formula, space group, case, functional, remark, result
trigonal VIn2KN4, P3121, -, r2SCAN, -, formation energy -0.40 eV per atom
monoclinic WCuRbCs2TeS4, P21/m, -, PBEsol, -, mean surface energy of the equilibrium shape 0.12 J/m²; share of the equilibrium shape on its main form of face 30 %; elongation of the equilibrium shape 1.02
orthorhombic Au4PtPd4Hf, Cmmm, (010) facet, r2SCAN, -, surface energy 0.94 J/m²
hexagonal Zr2LiO3, P63/mcm, (11-22) facet, r2SCAN, -, surface energy 1.65 J/m²
Ba2IrO5, Pnma, -, HSE06, -, theoretical band gap 2.01 eV
tetragonal RhNi, I41/amd, -, r2SCAN, -, formation energy 0.03 eV per atom
ScMnP, Cmcm, -, r2SCAN, -, density 4.42 g/cm³; energy above competing phases 50 meV/atom; cohesive energy 4.63 eV/atom; states at Fermi level 0.48 per eV per atom
monoclinic BiAlAsO6B, P21, (021) facet, r2SCAN, may be polar, surface energy 0.72 J/m²
monoclinic zinc molybdenum oxide, -, -, r²SCAN+U+rVV10, -, magnetic moment 0.00 μB per atom
rhombohedral Mg11GeSe8S4, R-3m, -, r2SCAN, -, bulk modulus 70 GPa
trigonal Zr3Sc2N4, P-3m1, -, r2SCAN, the magnetic order is undecided, magnetic moment 0.05 μB per atom
tetragonal Fe3CuYSr4O11, I4mm, -, r2SCAN, -, density 5.39 g/cm³; energy above competing phases 27 meV/atom; cohesive energy 5.47 eV/atom
hexagonal Co2Ni2Se5, P63/mmc, -, HSE06, -, theoretical band gap 0.00 eV
orthorhombic Be3TeSe2, Cmc21, carriers: holes, "HSE06 with spin-orbit coupling where it matters, at 300 K", -, density-of-states mass of the holes in HSE06 0.52 mₑ
L12 SnPt3, Pm-3m, (111) facet, PET-MAD, -, "adsorption energy of whole H2S by a learned potential, which relaxed the structures -0.75 eV"
hexagonal Ga2IrY3La3, P-62m, (11-20) facet, PBEsol, -, surface energy 1.03 J/m²
tetragonal Ti3La2Tl2O10, I4/mmm, -, r²SCAN+U+rVV10, -, magnetic moment 0.00 μB per atom
rhombohedral TaBiCaSrO6, R3, -, HSE06, -, theoretical least direct gap 4.35 eV; theoretical band gap with spin-orbit coupling 3.73 eV
trigonal CaSrKNF2, P3m1, -, r2SCAN, -, density 3.45 g/cm³; energy above competing phases 22 meV/atom; cohesive energy 4.28 eV/atom
tetragonal PbNi4Ta, P4/nmm, "(001) facet, non-spin-polarized", r2SCAN, -, work function 4.39 eV
rhombohedral boron monoselenide (BSe), R3m, interstitial H (H_{i}), "the study of a defect (r²SCAN+rVV10, against HSE06's band edges)", -, "defect's formation energy in mid-gap, under the growth that favours it 2.17 eV"
VW6MnZn8Al16, P2/m, -, r²SCAN+rVV10, the magnetic order is undecided, largest atomic moment 3.08 μB; magnetisation 0.06 T; size of the spin polarisation at Fermi level 28 %; lead of parallel spins over the best other order 2 meV per magnetic atom
pyrite-type iridium ditelluride, -, -, r²SCAN+rVV10, -, magnetic moment 0.00 μB per atom
cubic Sn8Ni9Zr8, F-43m, -, r2SCAN, -, volume 18.5 Å³ per atom